## KGaPH (space group P3m1)
LDA results
remark: without LO-TO splitting
highest zone-center phonon: 1617 cm-1

## Lu2AsBi (space group R-3m), +1.2% (0001) biaxial strain
HISS results
remark: without LO-TO splitting
highest zone-center phonon: 162 cm-1